First-principles data

With r2SCAN, we obtain for Sc$_2$PCl$_2$ [#164] a phonon-limited resistivity at 300 K along the best direction of 18.11 μΩ cm, a ratio of the highest to the lowest resistivity by direction of 106.43, a phonon-limited resistivity at 77 K by Ziman's formula in r2SCAN of 2.84 μΩ cm, a rise of the phonon-limited resistivity with temperature at 300 K in r2SCAN of 0.391 % per K, a Drude lifetime of the electrons at 300 K in r2SCAN of 16.2 fs and a plasma energy in r2SCAN of 3.34 eV. Calculations on TaBeB [#194] with PBEsol yield a phonon-limited resistivity at 300 K along the best direction of 9.19 μΩ cm, a ratio of the highest to the lowest resistivity by direction of 1.09 and a resistivity at 300 K of a square wire 8 nm wide of 50.8 μΩ cm. Calculations on GaAl [#139] with r2SCAN yield a phonon-limited resistivity at 300 K along the best direction of 6.17 μΩ cm, a ratio of the highest to the lowest resistivity by direction of 1.31, a phonon-limited resistivity at 77 K by Ziman's formula in r2SCAN of 1.14 μΩ cm, a rise of the phonon-limited resistivity with temperature at 300 K in r2SCAN of 0.36 % per K, a Drude lifetime of the electrons at 300 K in r2SCAN of 7.1 fs and a plasma energy in r2SCAN of 10.12 eV. Calculations on LiZr2GaAl4 [P4/mmm] with PBEsol yield a phonon-limited resistivity at 300 K along the best direction of 9.04 μΩ cm, a ratio of the highest to the lowest resistivity by direction of 1.03, a phonon-limited resistivity at 77 K by Ziman's formula of 0.94 μΩ cm, a rise of the phonon-limited resistivity with temperature at 300 K of 0.396 % per K, a Drude lifetime of the electrons at 300 K of 24.1 fs and a plasma energy in PBEsol of 4.69 eV.